Simulation summary

RbK2AlP2 (Ibam) by r²SCAN+rVV10 => mean energy of the filled phosphorus 3p states measured from the valence band edge -1.49 eV
RbTlAgI3 (P2_1/m) by r²SCAN+rVV10 => mean energy of the filled silver 4d states measured from the valence band edge -2.88 eV, iodine 5p occupation number per atom 5.5, mean energy of the filled iodine 5p states measured from the valence band edge -1.25 eV
Rb2PuCl6 (Cmc21) by r²SCAN+U => mean energy of the filled chlorine 3p states measured from the valence band edge -1.48 eV
Cs2Y2Te3Se (P3m1) by r²SCAN+rVV10 => mean energy of the filled tellurium 5p states measured from the valence band edge -1.67 eV, selenium 4p occupation number per atom 4.9, mean energy of the filled selenium 4p states measured from the valence band edge -2.26 eV
Tl2MoI4Cl2 (P-1) by r²SCAN+U+rVV10 => mean energy of the filled iodine 5p states measured from the valence band edge -1.72 eV, chlorine 3p occupation number per atom 5.4, mean energy of the filled chlorine 3p states measured from the valence band edge -2.56 eV
Rb2HfSeS2 (Cmcm) by r²SCAN+rVV10 => mean energy of the filled sulfur 3p states measured from the valence band edge -2.08 eV
Tl2MnSnSe4 (I-42m) by r²SCAN+rVV10 => mean energy of the filled tin 5s states measured from the valence band edge -8.24 eV, tin 5p occupation number per atom 2.1, selenium 4p occupation number per atom 4.6, mean energy of the filled selenium 4p states measured from the valence band edge -2.39 eV
SrCuInTe3 (P2_1/m) by r²SCAN+rVV10 => mean energy of the filled tellurium 5s states measured from the valence band edge -11.28 eV, tellurium 5p occupation number per atom 4.8, mean energy of the filled tellurium 5p states measured from the valence band edge -2.71 eV
BiMnIn2S6 (P2_1/m) by r²SCAN+rVV10 => mean energy of the filled indium 5s states measured from the valence band edge -6.04 eV, indium 5p occupation number per atom 1.6, sulfur 3p occupation number per atom 4.7, mean energy of the filled sulfur 3p states measured from the valence band edge -2.17 eV
K2Sr2USe6 (C2/m) by r²SCAN+rVV10 => mean energy of the filled selenium 4p states measured from the valence band edge -1.31 eV
CuIn5S8 (C2) by r2SCAN => mean energy of the filled sulfur 3p states measured from the valence band edge -3.27 eV
K3Tl3CdI8 (R-3m) by r²SCAN+rVV10 => mean energy of the filled cadmium 4d states measured from the valence band edge -7.85 eV, iodine 5p occupation number per atom 5.5, mean energy of the filled iodine 5p states measured from the valence band edge -1.35 eV
Sb3SeI4Cl3 (P3m1) by r²SCAN+rVV10 => mean energy of the filled iodine 5p states measured from the valence band edge -1.76 eV, chlorine 3p occupation number per atom 5.4, mean energy of the filled chlorine 3p states measured from the valence band edge -2.89 eV
K2CdHfTe4 (P2/m) by r²SCAN+rVV10 => mean energy of the filled tellurium 5s states measured from the valence band edge -10.90 eV, tellurium 5p occupation number per atom 4.9, mean energy of the filled tellurium 5p states measured from the valence band edge -2.34 eV
C10H8Br2Fe (P21) by r²SCAN+rVV10 => mean energy of the filled bromine 4p states measured from the valence band edge -3.28 eV
BiCuSe2 (Pnma) by r²SCAN+rVV10 => mean energy of the filled selenium 4p states measured from the valence band edge -3.39 eV